{"formula": "ZrPtSi2", "sg": "Cmcm", "case": "(001) surface, 7.8 Å film", "xc": "DFT-r2SCAN", "WF [eV]": 4.5}
{"formula": "TaNb2W2Mo", "case": "(100)-oriented film, ca. 10 Å thick, in the ordered crystal's own setting", "xc": "DFT-PBEsol", "WF [eV]": 4.0}
{"formula": "HfPd4Zn5", "sg": "P4/mmm", "case": "(110) surface, 4.4 Å film", "xc": "DFT-r2SCAN", "WF [eV]": 4.5}
{"formula": "HfNb2CN2", "sg": "I4mm", "case": "(110) surface, 4.4 Å film", "xc": "DFT-HSE06", "remark": "doubtful", "WF [eV]": 2.5}
{"formula": "La2AsSe(001) surface", "sg": "I41/amd", "case": "12.1 Å thick film", "xc": "MS1", "remark": "doubtful", "WF [eV]": 2.5}
{"formula": "Sc2Fe3Cu(10-10) surface", "sg": "P63/mmc", "case": "12.5 Å thick film", "xc": "DFT-r2SCAN", "WF [eV]": 3.3}
{"formula": "Pt8Al(100) surface", "sg": "I4/mmm", "case": "8.3 Å thick film", "xc": "DFT-HSE06", "WF [eV]": 5.2}
{"formula": "W6Mo(010) surface", "sg": "Fmmm", "case": "8.9 Å thick film", "xc": "DFT-r2SCAN", "WF [eV]": 4.9}
{"formula": "ordered Zr0.5Ti0.5As(11-20) surface", "sg": "P-3m1", "case": "3.7 Å thick film", "xc": "SG4", "WF [eV]": 4.7}
{"formula": "L12 Pt3Sn", "sg": "Pm-3m", "case": "(311) surface, 6.0 Å film", "xc": "DFT (LDA)", "WF [eV]": 5.2}
{"formula": "PdAu3Sn6(11-20) surface", "sg": "P3m1", "case": "4.5 Å thick film", "xc": "DFT-PBEsol", "WF [eV]": 4.5}
{"formula": "Hf2CoAu(100) surface", "sg": "P21/m", "case": "10.0 Å thick film", "xc": "DFT (LDA)", "WF [eV]": 4.2}
{"formula": "LaRhCuZn(11-20) surface", "sg": "R3m", "case": "8.5 Å thick film", "xc": "MS-PBEl", "WF [eV]": 3.3}
{"formula": "Sc4Pt3Ga(11-20) surface", "sg": "R-3m", "case": "6.9 Å thick film", "xc": "DFT-HSE06", "WF [eV]": 3.7}
{"formula": "NbCuAl(110) surface", "sg": "I4mm", "case": "8.1 Å thick film", "xc": "DFT-PBEsol", "WF [eV]": 4.3}
{"formula": "Np2Pd2In(100) surface", "sg": "P4/mbm", "case": "7.5 Å thick film", "xc": "MGGAC", "remark": "not the ground state", "WF [eV]": 3.2}
{"formula": "Co3Zn(10-10) surface", "sg": "R-3m", "case": "6.5 Å thick film", "xc": "DFT-r2SCAN", "WF [eV]": 4.5}
{"formula": "tetragonal yttrium dicarbide(001) surface", "sg": "I4/mmm", "case": "12.3 Å thick film", "xc": "MS0", "WF [eV]": 4.0}
{"formula": "La8Al2Ge", "sg": "C2/m", "case": "(001) surface, 13.4 Å film", "xc": "DFT (LDA)", "WF [eV]": 3.0}
{"formula": "Sr2Cu", "sg": "I4/mcm", "case": "(101) surface, 10.3 Å film", "xc": "r²SCAN+SOC", "WF [eV]": 2.5}
{"formula": "Hf2TiN3(100) surface", "sg": "P21/m", "case": "16.2 Å thick film", "xc": "DFT-PBEsol", "WF [eV]": 4.0}
{"formula": "L12 NbRu3(311) surface", "case": "5.8 Å thick film", "xc": "DFT-r2SCAN", "WF [eV]": 4.3}
{"formula": "Pd3ZnIn2(110) surface", "sg": "P4/mmm", "case": "11.2 Å thick film", "xc": "DFT-PBEsol", "WF [eV]": 4.7}
{"formula": "V4SnC2Se(11-20) surface", "sg": "P-6m2", "case": "4.6 Å thick film", "xc": "rev-vdW-DF2", "WF [eV]": 4.5}